Calculated properties

## BeHg3TeS3 (R3m, No. 160)
HSE06 results
cell parameter a: 8.143 angstrom
c: 10.32 angstrom
theoretical density: 7.018 g cm⁻³
mean nearest-neighbor separation: 2.309 angstrom

## Ir2NiAu2 (R-3m, No. 166), fixed Ir2Cu2Ni cell
r²SCAN results
calculated energy band gap: 0.00 eV

## In2Ga3AlP2As4 (P1, No. 1)
rSCAN results
calculated energy band gap: 1.02 eV

## TiZrAg (I4mm, No. 107)
optB88-vdW results
average volume per atom: 19.4 Å³/atom